At the PET-MAD-S 1.6 (machine-learned potential) level, BiCuSr [P-6m2, hexagonal] (remark: without LO-TO splitting) shows a maximum zone-center phonon frequency (no LO-TO splitting) of 171 1/cm.